1. trirutile-type NiTa2O6, scandium dopant on a nickel site, 1 in 4: DFT-HSE06 calculated largest E_g near the Fermi energy 3.518 eV, calculated energy gap between occupied and unoccupied states 0.000 eV, total spin magnetic moment of the cell 5 μ_B, maximum atom-resolved spin moment 1.732 μ_B